Simulation summary

Pt₂CoFe [P4/mmm] / r2SCAN / formation enthalpy -0.3 eV per atom
Ti2TaB4Bi [Pmmn] / r2SCAN+rVV10 / formation enthalpy -0.8 eV per atom
MgCa₃Sb₂N₆ [C2/m] / r2SCAN+rVV10 / formation enthalpy -0.7 eV per atom
Al15Sn8SbO32 [P1] / r2SCANh / formation enthalpy -2.6 eV per atom
Mo₁₂CrFe₇O₄₈ [P1] / r2SCAN+U / formation enthalpy -1.9 eV per atom
ErRh3Si2 [Imma] / r2SCAN / formation enthalpy -1.1 eV per atom
ordered Ge₀.₇Si₀.₃O₂ [Cmmm] / r2SCAN / formation enthalpy -2.1 eV per atom
W18Si36H [Pmm2], no spin / r2SCAN / formation enthalpy -0.3 eV per atom